Task: estimate the DFT-PBE result for Sn1 Ta1 Ti2 (space group P4_2/mmc, No. 131).
Answer: enthalpy of formation -0.18 eV atom⁻¹

Q: What does r2SCAN+U+rVV10 give for F8 Mn3 Zn1 (space group C222, No. 21)?
A: The V/N is 14.1 Å3/atom.

Task: estimate the PBEsol+DMFT at 600 K, paramagnetic result for Cr1 Ga1 O6 Sb1 (space group P4_2nm, No. 102) (double counting: following, kelvin: 600).
Answer: paramagnetic DFT+DMFT gap 0.4 eV, largest PM-state long-lived site magnetic moment along one axis calculated with DMFT 2.0 μ_B and maximum DMFT instantaneous local moment √⟨m_z²⟩ 2.33 μ_B

Task: estimate the DFT-r2SCAN result for Ag1 Mg1 O4 V1 (space group R-3, No. 148).
Answer: magnetization M 0.00 Bohr magnetons per atom

Task: estimate the r2SCAN+U result for Na5Fe4O9 (space group C2/m).
Answer: magnetization M 0.06 Bohr magnetons per atom

Q: What does DFT-r2SCAN give for Ir1 K1 S6 Sn2 (space group C2/m, No. 12)?
A: The V/N is 27.0 Å3/atom.

Q: What does DFT-PBE give for paolovite (Pd2Sn)?
A: The V/N is 17.3 Å3/atom.

Q: What does DD-r2SCANH give for H2 Mg1 O4 Si1 (space group Pm, No. 6)?
A: The DD-r2SCANH minimum direct gap minus fundamental gap is 0.00 eV.

Task: estimate the r2SCAN+U+rVV10 result for Cl6 Mn1 Nb1 (space group P2/m, No. 10).
Answer: maximum atomic magnetic moment μ_max 4.38 μ_B, magnetisation μ0M 0.00 T and energy of the lowest non-ferromagnetic order relative to the ferromagnetic state -17 meV per magnetic atom

Task: estimate the DFT-r2SCAN result for CsK2P (space group P63mc).
Answer: enthalpy of formation -0.32 eV atom⁻¹

Task: estimate the r2SCAN+rVV10 result for As2 S4 Si1 (space group P-42_1m, No. 113).
Answer: enthalpy of formation -0.35 eV atom⁻¹

Task: estimate the DFT-PBE result for Pd2ZrGa (space group P63/mmc).
Answer: G-modulus 45.1 GPa and elastic modulus 123 GPa